Q: What does optB88-vdW give for MoRu in Pmma?
A: The volume is 14.8 Å^3/atom.

Q: What does PBEsol give for AsBaMn₂N in I4mm, tetragonal?
A: The volume is 16.1 Å^3/atom.

Task: estimate the LDA result for Ag₂PRbS₄ in I-42m, tetragonal.
Answer: calculated Eg 0.95 eV

Task: estimate the PBE0 result for Al₂AsInP₂ in P3m1, trigonal.
Answer: calculated Eg 2.72 eV